Simulation summary

formula  symmetry  case  functional  remark  result
InPb2TaO6  P4/mmm, No. 123  pressure: 12 GPa  MACE-MPA-0 (machine-learned potential)  -  V/N 13.4 Å³ per atom
Sc4InAl2N7  R3m  -  PET-OMat-S (machine-learned potential)  without LO-TO splitting  highest optical phonon frequency at Γ 670 1/cm
HfWO5  Pmn2_1, No. 31  -  PET-MAD-S 1.6 (machine-learned potential)  -  V/N 14.2 Å³ per atom
Ge2ZrSnO6  P4/mmm, No. 123  -  LDA  -  electron effective mass 0.29 m₀